DFT results

oxygen vacancy near the a-Al2O3/a-SiO2 interface, 3-coordinated site (all Al) in amorphous Al2O3, 2.6 Å away from interface 1 | HSE06 (remark: one site in one model; a nearby site is lower; a lower state of another sort isn't counted; not converged with the cell's size; a lower structure may be missing; this method missed its lab check) | thermodynamic transition level ε(+2/+1) relative to the valence band maximum of amorphous Al2O3: 2.83 eV | EC − Et (+2/+1, a-Al2O3): 2.61 eV | thermodynamic transition level ε(+2/+1) relative to the valence band maximum of amorphous SiO2: 3.35 eV | EC − Et (+2/+1, a-SiO2): 4.12 eV
an O vacancy near the interface of amorphous Al2O3 on amorphous InGaZn4O7, 0.2 Å into the amorphous Al2O3 from interface 1, at a site bonded to 1 Al + 1 Ga + 2 Zn | HSE06 (remark: one site in one model; one charge is only metastable; a nearby site is lower; a lower state of another sort isn't counted; not converged with the cell's size; a lower structure may be missing; this method missed its lab check) | thermodynamic transition level ε(+2/0) relative to the valence band maximum of amorphous Al2O3: 2.42 eV | EC − Et (+2/0, a-Al2O3): 3.02 eV